First-principles data

With optPBE-vdW, we obtain for Al$_{Co}$ in ZrCo$_2$Zn (Fm-3m) (1 of 16 replaced) a near-Fermi-level density of states (DOS, window half-width ≈ 0.4 eV) of 0.643 states/eV per atom.
Calculations on Ni2Fe2Co3 (Cm) with DFT (PBEsol) yield a near-Fermi-level density of states (DOS, window half-width ≈ 0.4 eV) of 1.295 states/eV per atom, a spin polarization around the Fermi energy of -32.31 % and a largest on-site spin moment of 2.352 μB.
Calculations on Au15AgIn4 (P4/mmm) with DFT (r2SCAN) yield a near-Fermi-level density of states (DOS, window half-width ≈ 0.4 eV) of 0.313 states/eV per atom.
Calculations on InAlS2 (C2/m) with hybrid DFT (HSE06) yield a near-Fermi-level density of states (DOS, window half-width ≈ 0.4 eV) of 0.041 states/eV per atom.
With DFT (r2SCAN), we obtain for Hf$_2$TiVTa$_4$Ge$_4$ (Amm2) a near-Fermi-level density of states (DOS, window half-width ≈ 0.4 eV) of 0.463 states/eV per atom.
Calculations on Ta3VB4 (Cm) with DFT (PBEsol) yield a near-Fermi-level density of states (DOS, window half-width ≈ 0.4 eV) of 0.260 states/eV per atom and an excess enthalpy over a mechanical mixture of Cmcm TaB and Cmcm VB of 35.31 meV atom⁻¹.
Calculations on Al$_{Mg}$ (11-fold site) in Mg$_9$Si$_5$ (P6$_3$/m) (1 of 18 replaced) with hybrid DFT (HSE06) yield a near-Fermi-level density of states (DOS, window half-width ≈ 0.4 eV) of 0.120 states/eV per atom.
With DFT (r2SCAN), we obtain for TiTa2Mo5 (I4/mmm) a near-Fermi-level density of states (DOS, window half-width ≈ 0.4 eV) of 0.794 states/eV per atom.